Calculated properties

At the DFT-PBEsol level, MgCo2S4 (Fd-3m) shows a lattice parameter a of 9.664 angstrom.
At the DFT-PBE level, the Zr3Ru3VSi2 (10-10) surface (P-62m, no. 189) (thickness t = 17.2 Å) shows a surface energy per unit area of 2.54 J/m2.
At the PET-OMat-S+D3(BJ) (machine-learned potential) level, a sheet of HfSn2SSe5 (Cm, no. 8) (1L) shows an energy of cleavage of 0.35 J/m2.
At the DFT-r2SCAN level, Sb incorporated on the S sublattice (Sb(S)) (site 5 of 7) in W3NbS7Se (P3m1, no. 156) (14.3% Sb doping) shows a near-Fermi-level density of states (DOS, window half-width ≈ 0.4 eV) of 0.342 states/eV per atom.
According to DFT-PBE, the EuGe2-type CaSi2 (11-20) surface (P-3m1, no. 164) (thickness t = 7.7 Å) has a surface energy per unit area of 0.82 J/m2.
At the Stillinger-Weber (force field) level, Cd5S2SeTe2 (R3m, no. 160) shows a volume of 28.8 Å³/atom.
According to DFT-PBE, the CoPtGeSi (001) surface (P2_1, no. 4) (thickness t = 11.0 Å) has a workfunction of 5.23 eV.
At the PET-MAD-S 1.6 (machine-learned potential) level, the HfZr (10-10) surface (R-3m, no. 166) (thickness t = 5.5 Å) shows a surface energy per unit area of 1.78 J/m2.